Task: estimate the rev-vdW-DF2 result for the band of the bend of CH bonded to two C (mixed with the C-C stretch of CH bonded to two C; the highest in wavenumber of 6 such; one mode per cell) at the reacting site after the step O-H* + SiPh(OMe)3 → O-SiPh(OMe)2* + MeOH on amorphous SiO₂ with 4.1 OH/nm² (cell area 1.5 nm²) (remark: not checked against measurements; one small patch, and a learned potential made the glass; the product may have lower forms).
Answer: out-of-plane IR intensity per cell 0.1 km/mol

Task: estimate the rev-vdW-DF2 result for the band of the umbrella of CH3 bonded to Si (9 modes per cell) on Si(111), with one CH3 on each top Si atom (1.2 nm² cell) (remark: not checked against measurements).
Answer: out-of-plane IR intensity per cell 42 km/mol